We ran r²SCAN on Y at an Pd site in a-Pd80Si20 (mean across local environments, one per site) (remark: not checked against measurements; a learned potential made the glass) and found that its substitution energy (against bulk Y and bulk Pd) is -1.58 eV.
When Rh-substituted PtSi(011) (Si-terminated, one Si → Rh, site depth 3.1 Å) (axes chosen so that b < a < c) is calculated with RPBE on rescaled rev-vdW-DF2 geometries (remark: the same calculation in rev-vdW-DF2 missed its lab check on pure metals), the substitution energy (Rh taken from solid Rh, Si returned to solid Si) is 1.27 eV and the segregation energy (from the like site 5.1 Å deep, negative if this site is favored) is -0.24 eV.
We ran rev-vdW-DF2 on Nb in place of one Mo atom 1.7 Å below the Si-terminated hexagonal MoSi2(10-11) surface (remark: this method missed its lab check on pure metals) and found that its substitution energy (Nb taken from solid Nb, Mo returned to solid Mo) is -0.35 eV and its segregation energy (from the like site 4.6 Å deep, negative if this site is favored) is -0.16 eV.
We ran BEEF-vdW on rescaled rev-vdW-DF2 geometries on a single tantalum solute atom on a substitutional site 2.3 Å below the (10-11) surface of ruthenium (remark: the same calculation in rev-vdW-DF2 missed its lab check on pure metals) and found that its substitution energy (Ta taken from solid Ta, Ru returned to solid Ru) is -1.07 eV and its segregation energy (from the like site 4.4 Å deep, negative if this site is favored) is -0.27 eV.
When the Co/Si-terminated (110) face of CoSi2 with one zirconium atom substituted at a top-layer cobalt site (Zr shifts off the site during geometry optimization) is calculated with BEEF-vdW on rescaled rev-vdW-DF2 geometries (remark: the same calculation in rev-vdW-DF2 missed its lab check on pure metals), the substitution energy (Zr taken from solid Zr, Co returned to ferromagnetic solid Co) is 0.04 eV and the segregation energy (from the like site 3.8 Å deep, negative if this site is favored) is -1.93 eV.
We ran BEEF-vdW on rescaled rev-vdW-DF2 geometries on a substitutional S atom in the top layer of Mo(111) (remark: the same calculation in rev-vdW-DF2 missed its lab check on pure metals) and found that its substitution energy (S taken from gaseous H2S minus H2, Mo returned to solid Mo) is -2.06 eV and its segregation energy (from the like site 5.2 Å deep, negative if this site is favored) is -3.70 eV.
We ran r2SCAN+rVV10 on rescaled rev-vdW-DF2 geometries on one substitutional Pd in the first layer of Ni(111) in its ferromagnetic state (remark: the same calculation in rev-vdW-DF2 missed its lab check on pure metals) and found that its substitution energy (Pd taken from solid Pd, Ni returned to ferromagnetic solid Ni) is -0.26 eV and its segregation energy (from the like site 4.0 Å deep, negative if this site is favored) is -0.53 eV.
We ran r2SCAN+rVV10 on rescaled rev-vdW-DF2 geometries on substitutional Ni at a top-layer Sc site of the Sc-terminated ScSi(010) surface (lattice parameters c < a < b) (remark: the same calculation in rev-vdW-DF2 missed its lab check on pure metals) and found that its substitution energy (Ni taken from ferromagnetic solid Ni, Sc returned to solid Sc) is 1.67 eV and its segregation energy (from the like site 4.8 Å deep, negative if this site is favored) is -0.90 eV.
When the Al/Co-terminated (110) face of CoAl with one iridium atom substituted at a top-layer aluminum site is calculated with RPBE on rescaled rev-vdW-DF2 geometries (remark: the same calculation in rev-vdW-DF2 missed its lab check on pure metals), the substitution energy (Ir taken from solid Ir, Al returned to solid Al) is 1.50 eV and the segregation energy (from the like site 4.1 Å deep, negative if this site is favored) is -0.66 eV.
We ran r²SCAN on Pd at an Zr site in a-Cu50Zr50 (mean across local environments, one per site) (remark: not checked against measurements; a learned potential made the glass; only 1 site gave a value) and found that its substitution energy (against bulk Pd and bulk Zr) is -0.52 eV.
We ran r2SCAN+rVV10 on rescaled rev-vdW-DF2 geometries on Mg in place of one N atom 4.8 Å below the N-terminated ε-TaN(10-11) surface (remark: the same calculation in rev-vdW-DF2 missed its lab check on pure metals; metastable, as a structure with a displaced host atom lies over 1 eV lower) and found that its substitution energy (Mg taken from solid Mg, N returned to gaseous NH3 minus 3/2 H2) is 10.56 eV.
We ran RPBE on rescaled rev-vdW-DF2 geometries on P substituted for one Ti atom 0.2 Å below the TiN(100) surface (P shifts off the site during geometry optimization) (remark: the same calculation in rev-vdW-DF2 missed its lab check on pure metals) and found that its substitution energy (P taken from gaseous PH3 minus 3/2 H2, Ti returned to solid Ti) is 3.69 eV and its segregation energy (from the like site 4.2 Å deep, negative if this site is favored) is -2.15 eV.
When a single niobium solute atom on a substitutional site 4.0 Å below the (110) surface of rhodium is calculated with r2SCAN+rVV10 on rescaled rev-vdW-DF2 geometries (remark: the same calculation in rev-vdW-DF2 missed its lab check on pure metals), the substitution energy (Nb taken from solid Nb, Rh returned to solid Rh) is -2.15 eV and the segregation energy (from the like site 5.2 Å deep, negative if this site is favored) is -0.12 eV.
We ran rev-vdW-DF2 on one germanium atom incorporated on the titanium sublattice of Ti5Si3 at 5.1 Å below the Si/Ti-terminated (0001) face (Ge shifts off the site during geometry optimization) (remark: this method missed its lab check on pure metals) and found that its substitution energy (Ge taken from solid Ge, Ti returned to solid Ti) is 2.28 eV.
We ran BEEF-vdW on rescaled rev-vdW-DF2 geometries on a single hydrogen solute atom on a substitutional site 1.9 Å below the (100) surface of palladium (H against the vacancy wall, formation of the vacancy counted) (remark: the same calculation in rev-vdW-DF2 missed its lab check on pure metals) and found that its substitution energy (H taken from gaseous ½ H2, Pd returned to solid Pd) is 0.75 eV and its segregation energy (from the like site 3.9 Å deep, negative if this site is favored) is -0.28 eV.
We ran r2SCAN+rVV10 on rescaled rev-vdW-DF2 geometries on Sc-substituted TaSi2(10-12) (Si-terminated, one Si → Sc, site depth 4.2 Å) (remark: the same calculation in rev-vdW-DF2 missed its lab check on pure metals) and found that its substitution energy (Sc taken from solid Sc, Si returned to solid Si) is 1.40 eV.